formula & space group & method & ΔH$_f$ [eV per atom] & experiment \\
\hline
tetragonal Be$_2$Ni$_2$Ca & No. 139 & r²SCAN & -0.05 & - \\
monoclinic ZrK$_2$Se$_3$ & No. 15 & PBE & -1.36 & - \\
Cs3Ta2Te6 & Amm2 & r²SCAN & -0.85 & - \\
hexagonal Tl$_2$Pt$_3$Na$_2$ & No. 191 & r²SCAN & -0.19 & - \\
rhombohedral Hf$_2$CoSbTe$_2$ & No. 160 & r²SCAN+rVV10 & -0.78 & - \\
Ho2S3 & R-3c & r²SCAN+rVV10 & -2.40 & - \\
BeF2 & P6322 & r²SCAN & -3.49 & BeF2 (quartz type, P3121): formation enthalpy -1026.8 kJ/mol (298 K) \\
tetragonal PdCoCs$_2$F$_6$ & No. 139 & r²SCAN+rVV10 & -2.39 & - \\